Computed values

[transition-state theory on optB88-vdW//r2SCAN+rVV10] a-Si3N4 with an areal density of 4.3 per nm² for NH2 and 4.3 per nm² for NH, reaction N-H* + SiH2I2 → N-SiH2I* + HI, 1.16 nm² cell, gas at 10 Pa (remark: not checked against measurements; its edge-sharing tetrahedra may be unusually reactive; one patch of a glass that a learned potential made; the adsorbed by-product has given its proton to another atom; the slab has a lower form): Arrhenius activation energy of desorption of the gaseous product (250 °C) = 0.97 eV, log10 of the rate constant of desorption of the gaseous product in s⁻¹ (250 °C) = 6.7
[PBEsol on rescaled r2SCAN geometries] cubic Mo (No. 229), S_i center, most stable site, S next to 6 Mo, S taken from H2S with release of H2 (remark: not checked against measurements): solution energy (without zero-point energy) = 3.87 eV, solution energy (with zero-point energy from r2SCAN) = 3.82 eV
[LAK on r2SCAN geometries] amorphous In-Ga-Zn-O (In:Ga:Zn = 3:2:1), O atom (bonded to 4 In; 3.60 Å from the defect) at interstitial H (charge -1; as a hydroxyl; nearest metals Zn at 2.3 Å, In at 2.5 Å, Ga at 2.6 Å, In at 2.8 Å and In at 3.4 Å) (remark: such values missed their lab check; a learned potential made the glass; it may ionize in a larger cell; metals trap two of the electrons, and in HSE06 such forms are almost never as stable as charge +1): quadrupole coupling C_Q of ¹⁷O = 2.35 MHz
[r2SCAN meta-GGA] amorphous In-Ga oxide (In:Ga = 1:5), In atom (neighbours O at 2.10, 2.11, 2.17, 2.18, 2.23 and 2.64 Å; nearest metal In at 3.24 Å; 3.74 Å from the defect) at an O vacancy holding one H (charge 0; as H on metal; the missing O was bonded to 1 In and 2 Ga; nearest metals Ga at 1.8 Å, Ga at 2.0 Å, In at 2.1 Å, Ga at 3.6 Å and Ga at 3.6 Å) (remark: a learned potential made the glass; it may ionize in a larger cell; this form is never the stable one in HSE06): net s spin on the atom (in its PAW sphere) = 0.004 electrons, net p spin on the atom (in its PAW sphere) = 0.002 electrons, net d spin on the atom (in its PAW sphere) = 0.000 electrons
[RPBE//rev-vdW-DF2] the reaction SiF3I* → SiF2I* + F* on Si-terminated Mo3Si(110) (remark: not checked against measurements): reaction energy (each species adsorbed separately) = -0.81 eV
[scalar-relativistic LDA] an isolated pair of neutral Cl and Tl atoms, lowest electronic state found, relative to the separate atoms (remark: not checked against measurements; lacks spin-orbit coupling, which matters here): interaction energy (1 Å apart) = 153.6 eV, interaction energy (1.1 Å apart) = 99.52 eV, interaction energy (1.2 Å apart) = 64.99 eV, interaction energy (1.3 Å apart) = 42.12 eV, interaction energy (1.4 Å apart) = 26.65 eV, interaction energy (1.5 Å apart) = 16.09 eV
[r2SCAN+rVV10] vacancy-compensated Mg-doped Pca2₁ ZrO2, Mg on 3.12% of cation sites and vacancies on 1.56% of O sites, (001) film at -3% biaxial strain, one quasi-random Zr31MgO63 cell, single domain, axis 1 the long one and 3 along the polarization as counted from fluorite: clamped-ion elastic constant C33 = 440 GPa
[HSE06 on r2SCAN+rVV10 geometries] 180° ferroelectric domain wall parallel to (010) in the polar orthorhombic (Pca2_1) phase of Hf0.958Si0.042O2, with the tetragonal pattern kept and the polar layers in register, one random arrangement of 216 sites (remark: not checked against measurements; the walls aren't all flat): wall energy = 104 mJ/m², mean barrier for the wall to move one step, held flat (with oxygen staying in its cation tetrahedron) = 102 mJ/m²
[DD-RSH-CAM] monoclinic As2Te3, Mg_i center (remark: the guest may have taken a host atom's site): distance from the Mg atom to its nearest neighbour, As (charge 0) = 2.59 Å
[DD-r2SCAN] wurtzite GaN (P63mc), Sc on Ga's site next to a vacancy of Ga, net spin 1 μB at charge -2 and 0 μB at charge -3 (remark: such barriers missed their lab check, and real ones can be far lower): classical capture barrier from the configuration-coordinate curves (electron capture at charge -2) = 0.11 eV, Marcus capture barrier (electron capture at charge -2) = 0.13 eV, Marcus capture barrier (hole capture at charge -3) = 1.27 eV
[r2SCAN ΔSCF on r2SCAN+rVV10 geometries] H-terminated Si(100)-(2×1) (one H per dimer atom), C atom (in C6H15O3Si; bonded to 2 H, O and C; one of 3 alike) of the adsorbed product of the step Si-H* + Si(OEt)4 → Si-Si(OEt)3* + EtOH, coverage 0.85 per nm² (remark: its lab check passed, but had no case like this; the product may have lower forms): core-level C 1s binding energy (from the vacuum level of the adsorbate-free surface, calibrated to one measured line) = 291.06 eV
[CCSD(T)//ωB97X-D3(BJ)] gas-phase dissociation MeN=CH2 → CH2NCH2 + H, parent molecule: N-methylmethanimine (remark: not checked against measurements): bond dissociation energy at 0 K = 3.76 eV
[ωB97X-D3(BJ)] gaseous BeI⁺, singlet, cation of: beryllium monoiodide: Be-I distance = 2.068 Å
[ωB97M-V/C-PCM//B3LYP-D4] Cl⁻ attack on an Al(OH)2(H2O)-NHAl(OH)2(H2O) cluster representing AlN with Al–N bond rupture in aqueous medium, 3 further explicit waters, etchant at 1 mol/L, a path on which the metal first binds the new group (remark: this method missed its lab check; the change with temperature is unreliable; the metal has fewer neighbors than in many solids, so may react far more easily than its film; the metal may hold too few waters; ωB97M-V's barriers on metals are below measured ones; forms with a further bridge, which can be much lower, were left out): log10 of the Eyring rate per bond in s⁻¹ (80 °C, 1 mol/L of etchant) = 5.1
[GGA-PBEsol] Cl substituting for Ni at the coincidence interface of Si-terminated NiSi2(111) with Ti-terminated TiN(111), one solute atom per 0.88 nm², matched at 7:12 surface cells, rotated by 10.9°, TiN strained by -2.8% and -2.8% (remark: not checked against measurements; an idealized interface, with no sites tried inside the TiN; the solute relaxes over 1 Å off that site): segregation energy from a substitutional site in bulk NiSi2 (negative if bound) (most stable site) = -2.90 eV
[LAK] interstitial O in a stack of amorphous HfO2 and amorphous SiO2 between TiN(001) electrodes with 1.7 more O per nm², 2.0 Å from the electrode's outer plane at interface 1 (with the amorphous HfO2), 8.6×10¹³ per cm² (remark: one site in one model; the defect moves or rebonds away from this site; includes a wider rearrangement of the stack; not checked against measurements): formation energy at the electrode's Fermi level (against O2 molecules) = -5.01 eV